First-principles data

otherwise H-saturated 3C-SiC(001)-2×1 slab, reaction CH3* → CH3(g) (desorption of a radical) at a surface Si atom, next to an H-covered Si atom, in-plane cell area 1.52 nm² / HSE06-D3(BJ)//r²SCAN+rVV10 (remark: not checked against measurements) / desorption energy: 3.68 eV
GaP (001) (2x4 mixed-dimer reconstruction, otherwise clean), reaction C2H5* → C2H5(g) (desorption of a radical) at a surface Ga atom, with a bare neighbouring P atom, 2.36 nm² surface cell / r²SCAN+rVV10 (remark: not checked against measurements) / desorption energy: 1.18 eV